Q: What does HSE06 give for SrMgO2 (space group P4/nmm, no. 129)?
A: The calculated min. direct gap is 5.012 eV.

Task: estimate the r2SCANh result for boron antimonide (BSb) (space group P4_2/mnm, no. 136).
Answer: calculated min. direct gap 1.363 eV

Q: What does HSE06 give for SnGeSeTe (space group P2_1/m, no. 11) (+1% axial strain in the [010] direction) (remark: doubtful: the step to a band edge, which was taken from another method's bands, may not hold here)?
A: The calculated min. direct gap is 0.864 eV.

Q: What does HSE06 give for InGa5AlAs7 (space group R3m, no. 160)?
A: The calculated min. direct gap is 1.097 eV.